DFT results

h-boron nitride, Al-B pair (AlB–BN), at the measured lattice, charge +1, spin 1/2, about Cs symmetry, nucleus: N with 3 B at 1.45 Å, 3.15 Å from the atom with the most spin, mean of 2 alike
functional: PBEsol on HSE06 geometries
a_iso(¹⁴N): 2.35 MHz
nitrogen-14 anisotropic hyperfine parameter (A∥ − a)/2: 1.16 MHz
e²Qq/h (¹⁴N): -0.09 MHz
spin-up minus spin-down electron count in the atom's Voronoi cell: 0.022 electrons

gallium mononitride, Fe-Sc pair (FeGa–ScGa), charge 0, spin 5/2, about C1 symmetry, nucleus: N with 3 Ga at 1.94 to 1.95 Å and 1 Fe at 1.97 Å, 1.97 Å from the atom with the most spin, mean of 2 alike
functional: r2SCAN on HSE06 geometries
remark: in a test radical the isotropic part was over 25% off the all-electron value
a_iso(¹⁴N): 6.16 MHz
nitrogen-14 anisotropic hyperfine parameter (A∥ − a)/2: 1.00 MHz

Si2N2O in Cmc21, Al on Si's site next to B on Si's site, charge 0, spin 1, about C1 symmetry, nucleus: N with 1 B at 1.58 Å, 1 Si at 1.77 Å and 1 Al at 1.93 Å, with the most spin
functional: DD-PBE0 on HSE06 geometries
a_iso(¹⁴N): 14.7 MHz
nitrogen-14 anisotropic hyperfine parameter (A∥ − a)/2: 20.0 MHz
e²Qq/h (¹⁴N): 4.85 MHz
spin-up minus spin-down electron count in the atom's Voronoi cell: 0.855 electrons

aluminium nitride, Ga-vacancy pair (GaAl–VN), charge -2, spin 1/2, about Cs symmetry, nucleus: N with 3 Al at 1.85 to 1.86 Å and 1 Ga at 2.06 Å, 4.3 Å from the atom with the most spin, mean of 2 alike
functional: HSE06
a_iso(¹⁴N): 7.17 MHz
nitrogen-14 anisotropic hyperfine parameter (A∥ − a)/2: 0.84 MHz
e²Qq/h (¹⁴N): 0.72 MHz
asymmetry parameter η: 0.12
spin-up minus spin-down electron count in the atom's Voronoi cell: 0.018 electrons
spin-up minus spin-down s occupation in the atom's PAW sphere: 0.003 electrons